Simulation summary

Calculations on an atomically thin sheet of ordered PtSe1.5Te0.5 with HSE06+D3(BJ) yield an electron affinity χ of 4.72 eV.